Calculated properties

harmonic transition-state theory on r2SCAN+rVV10//rev-vdW-DF2 gives the reaction Ru(Cp)* + H* → Ru* + CpH* on Al-terminated RuAl(100) (remark: the same calculation in rev-vdW-DF2 missed its lab check on barriers; the path may rise further; only an estimate, as no saddle converged) a log10 k_fwd (s⁻¹ per site, unit coverages) at 200 °C of -10.2, a log10 k_fwd (s⁻¹ per site, unit coverages) at 300 °C of -5.9, a log10 k_fwd (s⁻¹ per site, unit coverages) at 400 °C of -2.8 and a log10 of the reverse rate constant in s⁻¹ at 300 °C, per site at unit coverages of 10.5.